* HfZrTi2O8 [Pm, No. 6], neutral Ti vacancy (site 1 of 2), 24 atoms per supercell: PBE+U net μ_spin per cell 4 μB, maximum site-projected spin moment 0.974 μB